First-principles data

formula & space group & case & functional & VBM depth below vacuum [eV] \\
\hline
Ca2Ti3O8 & C2/m & (31-1) surface & DFT (r2SCAN) & 6.91 \\
CaGa$_{2}$Te$_{4}$ & Cccm, orthorhombic & (0 1 1) face & DFT (r2SCAN) & 5.77 \\
Rb$_{2}$CoF$_{4}$ & I4/mmm, tetragonal & (0 0 1) face & DFT (r2SCAN) & 2.99 \\
MgAl2S4 & P-3m1 & (0001) surface & r²SCAN+rVV10 & 5.61 \\
TiGeO4 & Cmmm & (100) surface & DFT (r2SCAN) & 7.82 \\
ordered Cd$_{0.5}$Zn$_{0.5}$Te$_{0.25}$Se$_{0.75}$ & C2, monoclinic & (3 0 $\bar{1}$) face & r²SCAN+rVV10 & 5.76 \\
calcium monoaluminate & P2$_{1}$/m, monoclinic & (0 1 0) face & r²SCAN+rVV10 & 5.63 \\
stannite Ag2ZnGeS4 & - & (102) surface & r²SCAN+rVV10 & 5.93 \\